Calculated properties

DFT-r2SCAN gives Sb-substituted 4H-SiC (P63mc, dopant concentration 3.8×10²⁰ cm⁻³, 0.781% of Si positions) (periodic array of neutral dopants, site beside 4 C (hexagonal), at the undoped r2SCAN lattice, site symmetry 3m, no spin-orbit coupling) (remark: not checked against measurements; another form is close in energy, and other methods may prefer it) a Fermi level referenced to the CBM in the charged, jellium-compensated undoped cell with as many conduction electrons of 0.212 eV. r2SCAN+rVV10 gives the tetragonal (P42/nmc) phase of ZrO2 doped with Y on 6.25% of cation sites, with 1.56% of the O sites vacant for charge compensation (clamped to the polar phase's (111) plane at +2% biaxial strain, in its own lowest orientation, one quasi-random Zr30Y2O63 cell) (remark: not checked against measurements; the tetragonal cell is distorted, and is tetragonal only on average) a shortest lattice parameter of the pseudocubic cell of 5.130 angstrom, an intermediate axis length of the pseudocubic unit cell of 5.139 angstrom and a long-axis lattice parameter of the pseudocubic cell of 5.244 angstrom. DD-PBE0 on HSE06 geometries gives a nearest-neighbor C_O–Si_Hf pair in m-hafnium oxide (charge +1, spin 1/2, on the O site with 4 Hf at a mean 2.20 Å, about C1 symmetry, nucleus: C with 1 O at 1.44 Å, 1 Si at 1.85 Å and 2 Hf at 2.37 to 2.75 Å, part of the defect and with the most spin) (remark: this charge is never the stable one) an isotropic ¹³C hyperfine coupling constant of 99.1 MHz, an axial component b of the carbon-13 hyperfine tensor (A∥ = a + 2b) of 68.7 MHz and a Voronoi spin population of the atom of 0.730 electrons. DFT-r2SCAN gives an O atom (bonded to 3 Ga; 3.03 Å from the defect) at an O vacancy (charge 0; the missing O was bonded to 3 In; nearest metals In at 1.7 Å, In at 2.1 Å, In at 2.4 Å, Ga at 2.9 Å and Ga at 3.5 Å) in amorphous InGaZnO4 cooled from the melt at 3 K/ps (remark: such values missed their lab check; a learned potential made the glass) a ¹⁷O quadrupole coupling constant (C_Q) of 5.18 MHz and a quadrupolar asymmetry parameter ηQ of 0.56.